Computed values

r²SCAN gives a Ga atom (bonded to 4 O at 1.83 to 1.89 Å) in low-density amorphous InGaZnO4 (4.75 g/cm³) (defect-free, quenched sample 6) (remark: such values missed their lab check; a learned potential made the glass) a ⁷¹Ga quadrupolar coupling constant C_Q of -18.2 MHz and an asymmetry ηQ of the quadrupole coupling tensor of 0.77.
LAK on r2SCAN geometries gives a Ga atom (bonded to 5 O; 3.80 Å from the defect) at an O vacancy holding two H (charge +2; as one H on metal and a hydroxyl; the missing O was bonded to 1 Ga and 3 Zn; nearest metals Ga at 1.7 Å, Zn at 2.1 Å, Zn at 2.2 Å, Zn at 2.7 Å and Ga at 3.0 Å) in amorphous In-Ga-Zn oxide (In:Ga:Zn = 1:3:2) (remark: such values missed their lab check; a learned potential made the glass; includes a lasting rearrangement of the glass) a ⁷¹Ga quadrupolar coupling constant C_Q of -17.4 MHz.
HSE06 on r2SCAN geometries predicts that a Ga atom (bonded to 4 O at 1.83 to 1.88 Å) (the lower in coupling of 2 such) in amorphous ternary oxide containing indium and gallium in a mole ratio of 3 to 1 (defect-free, quenched sample 2) (remark: such values missed their lab check; a learned potential made the glass) has a ⁷¹Ga quadrupolar coupling constant C_Q of 6.5 MHz.
LAK on r2SCAN geometries predicts that a Ga atom (bonded to 4 O; 3.62 Å from the defect) at an O vacancy holding one H (charge +1; as H on metal; the missing O was bonded to 2 Ga and 2 Zn; nearest metals Ga at 1.8 Å, Ga at 2.3 Å, Zn at 2.3 Å, Zn at 2.5 Å and Zn at 3.2 Å) in amorphous In-Ga-Zn oxide (In:Ga:Zn = 1:3:6) (remark: such values missed their lab check; a learned potential made the glass) has a ⁷¹Ga quadrupolar coupling constant C_Q of -15.5 MHz.
LAK on r2SCAN geometries predicts that a Ga atom (bonded to 4 O; 2.42 Å from the defect) at interstitial H (charge -1; as a hydroxyl; nearest metals Ga at 2.2 Å, Ga at 2.4 Å, Zn at 2.4 Å, Zn at 2.6 Å and Zn at 2.7 Å) in amorphous ternary oxide containing gallium and zinc in a mole ratio of 1 to 1 (remark: such values missed their lab check; a learned potential made the glass; metals trap two of the electrons, and in HSE06 such forms are almost never as stable as charge +1; includes a lasting rearrangement of the glass) has a ⁷¹Ga quadrupolar coupling constant C_Q of 18.4 MHz.
LAK on r2SCAN geometries predicts that a Ga atom (bonded to 5 O; 3.17 Å from the defect) at interstitial H (charge +1; as a hydroxyl; nearest metals Ga at 2.4 Å, Ga at 2.4 Å, Ga at 2.7 Å, Ga at 2.8 Å and Ga at 3.2 Å) in amorphous mixed oxide of indium, gallium and zinc in the atomic proportions 1:2:1 (remark: such values missed their lab check; a learned potential made the glass; includes a lasting rearrangement of the glass) has a ⁷¹Ga quadrupolar coupling constant C_Q of -14.7 MHz.
LAK on r2SCAN geometries gives a Ga atom (bonded to 4 O at 1.80 to 1.86 Å) in amorphous In-Ga-Zn oxide (In:Ga:Zn = 3:1:2) (defect-free, quenched sample 3) (remark: such values missed their lab check; a learned potential made the glass) a ⁷¹Ga quadrupolar coupling constant C_Q of -10.9 MHz.
LAK on r2SCAN geometries gives a Ga atom (bonded to 6 O; to 5 O without the defect; 3.78 Å from the defect) at an O vacancy holding two H (charge 0; as two H on metals; the missing O was bonded to 3 Ga; nearest metals Ga at 1.7 Å, Ga at 1.9 Å, Ga at 2.1 Å, Ga at 2.9 Å and Ga at 3.2 Å) in amorphous Ga2O3 (remark: such values missed their lab check; a learned potential made the glass) a ⁷¹Ga quadrupolar coupling constant C_Q of 22.3 MHz.